DFT results

Formula, Symmetry, System, Theory, Result
CaPr3Te4, Pm-3m, -, r²SCAN+rVV10, atomic volume 32 Å³/atom
TiSe2 (titanium(IV) selenide), R-3m, "wavelength: 700, thickness: 10", r²SCAN+D4, 700 nm reflectivity 53 %; −ε1/ε2 at 700 nm 0.33; L* value 62; colour coordinate a* 19; CIE b* 8; C* (CIE L*C*h) 21